| Compound | Symmetry | Case | Method | Remark | Result |
|---|---|---|---|---|---|
| gas-phase dissociative ionization e⁻ + GaCl(OEt) → GaCl + OEt⁺ (rearranged) + 2 e⁻ | - | - | ωB97M-V//ωB97X-D3(BJ) | not checked against measurements | thermochemical threshold energy at 0 K 7.61 eV |
| isolated neutral Ar–In atom pair | - | lowest electronic state found, positive if the In end is positive | scalar-relativistic r2SCAN | - | dipole moment (1.2 Å apart) -3.93 D; dipole moment (1.3 Å apart) -4.49 D; dipole moment (1.4 Å apart) -4.82 D; dipole moment (1.5 Å apart) -4.95 D; dipole moment (1.6 Å apart) -4.93 D; dipole moment (1.8 Å apart) -4.53 D |
| H-loss channel forming SiF2Br⁻ in DEA to gaseous SiHF2Br | - | - | CCSD(T)//ωB97X-D3(BJ) | not checked against measurements | thermochemical threshold energy at 0 K 1.34 eV |
| MnCl2 (bulk) | R-3m | etch reaction MnCl2(s) + PMe3(g) → MnCl2(PMe3)(g) | ωB97M-V//r2SCAN+rVV10 | only r2SCAN+rVV10 has a lab check's verdict | overall reaction energy per atom removed 1.34 eV |